Calculated properties

Li8Ta2O9 (P-1); r²SCAN; effective mass of electrons along the crystallographic a axis 0.57 m₀; electron effective mass at 7° from the normal to the ab plane 2.5 m₀; conduction-band effective mass 8° off the ac-plane normal 33 m₀
Li2V3SbO8 (R-3m); r²SCAN+U; ab-plane effective electron mass 30 m₀
ordered Cs1.5Na0.5MoS4 (P-3m1); r²SCAN+rVV10; ab-plane effective electron mass 1.7 m₀; c-axis electron effective mass 3.3 m₀
Rb2Y2TiSe6 (C2/m); r²SCAN+rVV10; conduction-band effective mass along b 1.5 m₀; electron m* at 2° relative to the a axis 1.7 m₀; electron effective mass at 2° from the normal to the ab plane 9.4 m₀
Sn2ClF3 (P21/m); r²SCAN+rVV10; conduction-band effective mass along b 0.35 m₀; electron m* at 9° relative to the a axis 0.69 m₀; electron effective mass at 9° from the normal to the ab plane 2.5 m₀
fenaksite (KNaFeSi4O10); r²SCAN+U; electron m* at 2° relative to the a axis 0.52 m₀; conduction-band effective mass 2° off the ac-plane normal 0.54 m₀; electron mass 10° off the c-axis 0.56 m₀
Mn3SBr7 (P3); r²SCAN+U+rVV10; ab-plane effective electron mass 2.6 m₀; c-axis electron effective mass 2.7 m₀
AgPdBr3 (P-1); r²SCAN+rVV10; effective mass mn* for electrons 19° away from [11−1] 1.6 m₀; effective mass mn* for electrons 9° away from [1−1−1] 3.5 m₀; electron eff. mass (26° off the (100) normal) 20 m₀
Ba2HfS4 (P21/m); r²SCAN+rVV10; effective electron mass along c* 0.50 m₀; effective mass of electrons along the crystallographic a axis 0.89 m₀; conduction-band effective mass along b 0.94 m₀
C7H4Cl2N4 (P21/c); r²SCAN+rVV10; electron effective mass at 17° from the normal to the ab plane 1.7 m₀; conduction-band effective mass along b 2.6 m₀; electron m* at 17° relative to the a axis 3.6 m₀
MgGa2Te4 (R-3m); r²SCAN+rVV10; ab-plane effective electron mass 0.10 m₀; c-axis electron effective mass 0.17 m₀
Rb3ZnH5 (I4/mcm); r²SCAN; ab-plane effective electron mass 1.1 m₀; c-axis electron effective mass 0.51 m₀
MnFeSiO4 (Pnma); r²SCAN+U; conduction-band effective mass along b 0.46 m₀; c-axis electron effective mass 0.47 m₀; effective mass of electrons along the crystallographic a axis 0.48 m₀
SbN2F5 (Immm); r²SCAN+rVV10; effective mass of electrons along the crystallographic a axis 0.81 m₀; c-axis electron effective mass 1.7 m₀; conduction-band effective mass along b 2.3 m₀
C7H9ClN4O4S (P-1); r²SCAN+rVV10; effective mass mn* for electrons 7° away from [011] 1.3 m₀; electron eff. mass (6° off the (100) normal) 3.1 m₀; effective mass mn* for electrons 5° away from [01−1] 6.8 m₀
orthorhombic CsPbBr3; r²SCAN+rVV10; conduction-band effective mass along b 0.30 m₀; effective mass of electrons along the crystallographic a axis 1.4 m₀; c-axis electron effective mass 9.9 m₀
KNaPtF6 (P312); r²SCAN; ab-plane effective electron mass 16 m₀; c-axis electron effective mass 9.3 m₀
Cs4Bi2O5 (Cm); r²SCAN+rVV10; effective mass mn* for electrons 7° away from [101] 0.79 m₀; effective mass mn* for electrons 20° away from [10−1] 1.3 m₀; conduction-band effective mass along b 5.2 m₀
PbCl4 (C2/c); r²SCAN+rVV10; effective mass mn* for electrons 9° away from [101] 0.85 m₀; conduction-band effective mass along b 1.1 m₀; effective mass of electrons in the [10−1] direction 1.3 m₀
Cs2NiIrO6 (P-3m1); r²SCAN+U; ab-plane effective electron mass 11 m₀
RbGa3Cl8 (C2/m); r²SCAN+rVV10; conduction-band effective mass along b 1.2 m₀; electron eff. mass (17° off the (100) normal) 1.4 m₀; electron mass 17° off the c-axis 4.1 m₀
CsYTe3O8 (R-3); r²SCAN; ab-plane effective electron mass 3.1 m₀; c-axis electron effective mass 6.2 m₀
Fr3MnBr5 (I4/mcm); r²SCAN+U+rVV10; ab-plane effective electron mass 0.33 m₀; c-axis electron effective mass 0.31 m₀
YBO2Te (Cmc21); r²SCAN; effective mass of electrons along the crystallographic a axis 0.63 m₀; c-axis electron effective mass 1.3 m₀; conduction-band effective mass along b 2.0 m₀